Calculated properties

amorphous In-Ga-Zn-O (In:Ga:Zn = 1:3:2), O atom (bonded to 1 In and 2 Ga; 3.24 Å from the defect) at an O vacancy (charge 0; the missing O was bonded to 2 In and 1 Ga; nearest metals In at 1.6 Å, Ga at 1.9 Å, In at 2.0 Å, Ga at 3.2 Å and Ga at 3.2 Å) by DFT-r2SCAN (remark: not checked against measurements; a learned potential made the glass; with the core hole its sign may differ) => initial-state O 1s binding-energy shift (relative to its element's mean in the defect-free film) 0.42 eV, initial-state O 1s binding-energy shift (relative to the same atom without the defect) 0.04 eV
In2O3 in the amorphous phase, O atom (bonded to 4 In; 2.89 Å from the defect) at an O vacancy (charge +2; the missing O was bonded to 3 In; nearest metals In at 2.1 Å, In at 2.5 Å, In at 3.3 Å, In at 3.4 Å and In at 3.5 Å) by DFT-r2SCAN (remark: not checked against measurements; a learned potential made the glass; includes a lasting rearrangement of the glass; without the cell's charged background, about 0.2 eV higher per unit of positive charge; with the core hole its sign may differ) => initial-state O 1s binding-energy shift (relative to its element's mean in the defect-free film) 0.42 eV, initial-state O 1s binding-energy shift (relative to the same atom without the defect) 0.46 eV
amorphous InGaZnO4, O atom (bonded to 1 Ga and 2 Zn; 2.72 Å from the defect) at interstitial H (charge -1; as H on metal; nearest metals Zn at 1.8 Å, Ga at 1.8 Å, In at 2.1 Å, In at 2.7 Å and Zn at 3.1 Å) by DFT-r2SCAN (remark: not checked against measurements; a learned potential made the glass; usually not the lowest form at this charge; without the cell's charged background, about 0.2 eV higher per unit of positive charge; with the core hole its sign may differ) => initial-state O 1s binding-energy shift (relative to its element's mean in the defect-free film) -0.92 eV, initial-state O 1s binding-energy shift (relative to the same atom without the defect) -0.20 eV
amorphous In-Ga-Zn-O (In:Ga:Zn = 1:1:4), O atom (bonded to 2 In, 1 Ga and 1 Zn; 3.89 Å from the defect) at an O vacancy holding one H (charge +1; as H on metal; the missing O was bonded to 1 Ga and 2 Zn; nearest metals Zn at 1.9 Å, Ga at 1.9 Å, Zn at 2.3 Å, Zn at 3.5 Å and In at 3.6 Å) by DFT-r2SCAN (remark: not checked against measurements; a learned potential made the glass; without the cell's charged background, about 0.2 eV higher per unit of positive charge; with the core hole its sign may differ) => initial-state O 1s binding-energy shift (relative to its element's mean in the defect-free film) 0.54 eV, initial-state O 1s binding-energy shift (relative to the same atom without the defect) -0.01 eV
amorphous indium-zinc oxide (1:1 In:Zn), O atom (bonded to 1 In and 3 Zn; 2.96 Å from the defect) at interstitial H (charge -1; as H on metal; nearest metals Zn at 1.7 Å, In at 1.8 Å, Zn at 2.7 Å, Zn at 2.8 Å and Zn at 2.8 Å) by DFT-r2SCAN (remark: not checked against measurements; a learned potential made the glass; usually not the lowest form at this charge; without the cell's charged background, about 0.2 eV higher per unit of positive charge; with the core hole its sign may differ) => initial-state O 1s binding-energy shift (relative to its element's mean in the defect-free film) 0.25 eV, initial-state O 1s binding-energy shift (relative to the same atom without the defect) -0.14 eV
amorphous In-Ga oxide (In:Ga = 3:1), O atom (bonded to 4 In; 3.94 Å from the defect) at an O vacancy (charge 0; the missing O was bonded to 1 In and 2 Ga; nearest metals Ga at 1.5 Å, In at 1.9 Å, Ga at 2.4 Å, Ga at 2.7 Å and Ga at 3.5 Å) by DFT-r2SCAN (remark: not checked against measurements; a learned potential made the glass; with the core hole its sign may differ) => initial-state O 1s binding-energy shift (relative to its element's mean in the defect-free film) -0.51 eV, initial-state O 1s binding-energy shift (relative to the same atom without the defect) -0.23 eV
amorphous In-Ga-Zn-O (In:Ga:Zn = 5:1:6), O atom (bonded to 1 In and 2 Zn; 2.90 Å from the defect) at an O vacancy holding one H (charge +1; as H on metal; the missing O was bonded to 1 In, 1 Ga and 1 Zn; nearest metals Ga at 1.8 Å, Zn at 2.0 Å, In at 2.5 Å, Zn at 3.3 Å and In at 3.8 Å) by DFT-r2SCAN (remark: not checked against measurements; a learned potential made the glass; without the cell's charged background, about 0.2 eV higher per unit of positive charge; with the core hole its sign may differ) => initial-state O 1s binding-energy shift (relative to its element's mean in the defect-free film) 0.05 eV, initial-state O 1s binding-energy shift (relative to the same atom without the defect) -0.01 eV
amorphous In-Ga-Zn oxide (In:Ga:Zn = 1:2:1), O atom (bonded to 1 In and 2 Ga; 2.96 Å from the defect) at an O vacancy holding two H (charge 0; as two H on metals; the missing O was bonded to 1 In, 2 Ga and 1 Zn; nearest metals Zn at 1.9 Å, Ga at 2.0 Å, In at 2.2 Å, Ga at 3.0 Å and Ga at 3.2 Å) by DFT-r2SCAN (remark: not checked against measurements; a learned potential made the glass; includes a lasting rearrangement of the glass; with the core hole its sign may differ) => initial-state O 1s binding-energy shift (relative to its element's mean in the defect-free film) -0.01 eV, initial-state O 1s binding-energy shift (relative to the same atom without the defect) -0.17 eV
amorphous indium-zinc oxide (2:1 In:Zn), O atom (bonded to 2 In and 2 Zn; 2.48 Å from the defect) at an O vacancy holding two H (charge 0; as two H on metals; the missing O was bonded to 4 In; nearest metals In at 2.1 Å, In at 2.2 Å, In at 2.7 Å, In at 3.0 Å and In at 3.5 Å) by DFT-r2SCAN (remark: not checked against measurements; a learned potential made the glass; the structure isn't a minimum in HSE06; with the core hole its sign may differ) => initial-state O 1s binding-energy shift (relative to its element's mean in the defect-free film) 0.03 eV, initial-state O 1s binding-energy shift (relative to the same atom without the defect) -0.30 eV
amorphous In-Ga-Zn-O (In:Ga:Zn = 1:1:2), O atom (bonded to 2 In, 1 Ga and 1 Zn; 3.72 Å from the defect) at interstitial H (charge +1; as a hydroxyl; nearest metals Zn at 2.3 Å, In at 2.5 Å, Zn at 2.6 Å, In at 2.7 Å and Zn at 3.2 Å) by DFT-r2SCAN (remark: not checked against measurements; a learned potential made the glass; without the cell's charged background, about 0.2 eV higher per unit of positive charge; with the core hole its sign may differ) => initial-state O 1s binding-energy shift (relative to its element's mean in the defect-free film) 0.00 eV, initial-state O 1s binding-energy shift (relative to the same atom without the defect) -0.24 eV
amorphous In-Ga-Zn oxide (In:Ga:Zn = 2:1:1), O atom (neighbours Ga at 1.90 Å (which has 4 O), In at 2.06 Å (4 O), In at 2.14 Å (6 O); 2.94 Å from the defect) at an O vacancy holding one H (charge +1; as H on metal; the missing O was bonded to 1 In, 1 Ga and 1 Zn; nearest metals Ga at 1.8 Å, In at 2.3 Å, Zn at 2.6 Å, Ga at 3.3 Å and Zn at 3.5 Å) by DFT-r2SCAN (remark: not checked against measurements; a learned potential made the glass; without the cell's charged background, about 0.2 eV higher per unit of positive charge; with the core hole its sign may differ) => initial-state O 1s binding-energy shift (relative to its element's mean in the defect-free film) 0.11 eV, initial-state O 1s binding-energy shift (relative to the same atom without the defect) 0.39 eV
amorphous In-Ga-Zn oxide (In:Ga:Zn = 2:3:1), O atom (of a hydroxyl; neighbours In at 2.15 Å (which has 6 O), In at 2.24 Å (6 O), In at 2.39 Å (5 O); H at 0.981 Å; 0.98 Å from the defect) at interstitial H (charge +1; as a hydroxyl; nearest metals Ga at 2.6 Å, In at 2.6 Å, Ga at 2.7 Å, In at 2.8 Å and In at 3.0 Å) by DFT-r2SCAN (remark: not checked against measurements; a learned potential made the glass; without the cell's charged background, about 0.2 eV higher per unit of positive charge; with the core hole its sign may differ) => initial-state O 1s binding-energy shift (relative to its element's mean in the defect-free film) 0.95 eV, initial-state O 1s binding-energy shift (relative to the same atom without the defect) 1.39 eV
amorphous In-Ga-Zn-O (In:Ga:Zn = 4:1:1), O atom (bonded to 2 In and 2 Ga; 2.45 Å from the defect) at an O vacancy holding one H (charge -1; as H on metal; the missing O was bonded to 3 In and 1 Ga; nearest metals In at 1.6 Å, In at 1.7 Å, In at 2.5 Å, In at 3.3 Å and In at 3.4 Å) by DFT-r2SCAN (remark: not checked against measurements; a learned potential made the glass; it may ionize in a larger cell; metals trap two of the electrons, and in HSE06 such forms are almost never as stable as charge +1; without the cell's charged background, about 0.2 eV higher per unit of positive charge; with the core hole its sign may differ) => initial-state O 1s binding-energy shift (relative to its element's mean in the defect-free film) 0.17 eV, initial-state O 1s binding-energy shift (relative to the same atom without the defect) -0.42 eV
amorphous In-Ga-Zn-O (In:Ga:Zn = 5:1:3), O atom (bonded to 2 In and 1 Ga; 2.63 Å from the defect) at an O vacancy (charge +2; the missing O was bonded to 4 In; nearest metals In at 2.2 Å, In at 2.4 Å, In at 2.4 Å, In at 2.4 Å and Zn at 3.6 Å) by DFT-r2SCAN (remark: not checked against measurements; a learned potential made the glass; without the cell's charged background, about 0.2 eV higher per unit of positive charge; with the core hole its sign may differ) => initial-state O 1s binding-energy shift (relative to its element's mean in the defect-free film) 0.22 eV, initial-state O 1s binding-energy shift (relative to the same atom without the defect) 0.42 eV
amorphous In-Ga-Zn-O (In:Ga:Zn = 10:1:1), O atom (bonded to 4 In; 2.67 Å from the defect) at an O vacancy holding one H (charge +1; as H on metal; the missing O was bonded to 4 In; nearest metals In at 2.2 Å, In at 2.2 Å, In at 2.3 Å, In at 2.3 Å and In at 3.4 Å) by DFT-r2SCAN (remark: not checked against measurements; a learned potential made the glass; without the cell's charged background, about 0.2 eV higher per unit of positive charge; with the core hole its sign may differ) => initial-state O 1s binding-energy shift (relative to its element's mean in the defect-free film) 0.01 eV, initial-state O 1s binding-energy shift (relative to the same atom without the defect) 0.34 eV
amorphous indium-gallium oxide (1:1 In:Ga), O atom (bonded to 2 In and 2 Ga; 2.82 Å from the defect) at an O vacancy holding one H (charge +1; as H on metal; the missing O was bonded to 3 In; nearest metals In at 2.0 Å, In at 2.2 Å, In at 2.5 Å, Ga at 3.4 Å and In at 3.4 Å) by DFT-r2SCAN (remark: not checked against measurements; a learned potential made the glass; without the cell's charged background, about 0.2 eV higher per unit of positive charge; with the core hole its sign may differ) => initial-state O 1s binding-energy shift (relative to its element's mean in the defect-free film) 0.98 eV, initial-state O 1s binding-energy shift (relative to the same atom without the defect) 0.22 eV